Simulation summary

[r2SCAN0] Ga2Ge2TeS in #10 (remark: doubtful: it includes the strain energy of another functional's geometry): energy of mixing from GaGeTe and GaGeS in the R-3m structure = -2.712 meV/atom
[DFT-LDA] Ga4Ge4TeS3 in Pm: energy of mixing from GaGeTe and GaGeS in the R-3m structure = 8.897 meV/atom
[HSE06 hybrid DFT] Ga4Ge4Te3S in #6 (remark: doubtful: it includes the strain energy of another functional's geometry): energy of mixing from GaGeTe and GaGeS in the R-3m structure = 7.425 meV/atom